First-principles data

Crystal	Space group	Method	V/N [Å³ per atom]
PtCo2Y5	I4/mcm	DFT (r2SCAN)	23.2
KPuO11N3	C2/c	r2SCAN+U	14.1
NaPmS2	R-3m	DFT (r2SCAN)	24.1
C11H14ClN3O3S	P-1	r2SCAN+rVV10	9.6
RuAgRbCl6	C2	r2SCAN+rVV10	27.4
AgAu2In2	P4/mbm	DFT (r2SCAN)	20.7
RhMnCuO6	P-31c	DFT (r2SCAN)	9.7
Ra3PbSe4	Cmmm	r2SCAN+rVV10	36.7
Zn3AuPtRhZr3	P-6	DFT (r2SCAN)	17.4
Cr2Sc2C3	C2/m	DFT (r2SCAN)	11.7
GaPaS4	I41/amd	DFT (r2SCAN)	24.1
Rh5BaSi3	Cmcm	DFT (r2SCAN)	16.9